Computed values

When a shorted thin-film capacitor of wurtzite-structured Al<sub>0.67</sub>Sc<sub>0.33</sub>N(0001) with Ti-terminated TiN(111) as top and bottom electrodes (8 cation planes thick, ordered alloy with zigzag chains of the rarer cation, rock-salt TiN strained to fit the film, abrupt single-domain model, polarized from bottom to top, with one N moved from the film's outermost layer into the electrode at the top interface, one per 55 Å², neutral cell, planes counted from the interface that the polarization points away from) is calculated with r²SCAN+rVV10 (remark: not checked against measurements; the electrode is strained by up to 5.6%), the mean cation Bader charge q<sub>Bader</sub> in cation plane 7 is 2.21 e and the mean cation Bader charge q<sub>Bader</sub> in cation plane 8 is 1.39 e.

When (0001)-oriented wurtzite ZnO between short-circuited (110)-oriented WSi<sub>2</sub> electrodes (8 cation planes thick, tetragonal WSi2 strained to fit the film, abrupt single-domain model, planes counted from the interface that the polarization points away from) is calculated with r²SCAN+rVV10 (remark: not checked against measurements; the electrode is strained by up to 5.8%), the mean cation Bader charge q<sub>Bader</sub> in cation plane 7 is 1.26 e and the mean cation Bader charge q<sub>Bader</sub> in cation plane 8 is 1.00 e.

When an orthorhombic (Pca2_1) ZrO<sub>2</sub>(001) ferroelectric capacitor with Au(111) electrodes at zero bias (8 cation planes thick, fcc Au strained to fit the film, abrupt single-domain model, P relative to cubic fluorite, planes numbered from the interface P points away from) is calculated with r²SCAN+rVV10 (remark: not checked against measurements; an electrode reconstructed), the mean cation Bader charge q<sub>Bader</sub> in cation plane 7 is 2.68 e and the mean cation Bader charge q<sub>Bader</sub> in cation plane 8 is 2.56 e.

We ran r²SCAN+rVV10 on a shorted capacitor of polar (Pca21) Hf0.5Zr0.5O2 (001) on Ti-ended TiN(111) and under Pd(111) (8 cation planes thick, ordered alloy, rock-salt TiN and fcc Pd strained to fit the film, abrupt single-domain model, polarization counted from cubic fluorite, polarized away from the top interface, planes counted from the interface that the polarization points away from) (remark: not checked against measurements; the top electrode is strained by up to 5.4%; the film became distorted at an interface) and found that its mean cation Bader charge q<sub>Bader</sub> in cation plane 7 is 2.55 e and its mean cation Bader charge q<sub>Bader</sub> in cation plane 8 is 2.00 e.